First-principles data

Silicon-site indium in silicon carbodiimide nitride (Si2CN4) (space group Aea2) was studied in DFT-HSE06 (remark: the host's gap may be too narrow; not checked against measurements), where its (0/-1) thermodynamic transition level above the valence band edge equals 0.67 eV and its (0/-1) thermodynamic transition level below the conduction band edge equals 5.14 eV.
Within r²SCAN-D4//ωB97X-D3(BJ), gaseous GaHMe (name: hydrido(methyl)gallium) (remark: not checked against measurements) is found to have a first vertical ionization energy of 7.58 eV, a first adiabatic ionization energy of 6.54 eV, an E(neutral) − E(anion) with both at the neutral equilibrium geometry of 0.51 eV, an adiabatic electron affinity EA_ad of 0.94 eV and a vertical electron detachment energy of the anion of 1.25 eV.